DFT results

short-circuited W(110)/HfO2(001)/W(110) capacitor with a polar Pca2_1 film, 8 cation planes thick, bcc W strained to fit the film, abrupt single-domain model, polarization counted from cubic fluorite, with 1 O added for each outermost cation at its top interface, polarized away from the top interface
functional: r2SCAN+rVV10
remark: not checked against measurements
zero-field OOP polarization of the mid-film geometry (ref. cubic fluorite): 56.2 μC/cm2
electric displacement field at the center of the film: 56.7 μC/cm2
perpendicular strain ε_⊥ at the centre of the film, measured from bulk with the same in-plane lattice: -0.2 %
average out-of-plane polar cation–anion displacement in the bulk: 0.29 Å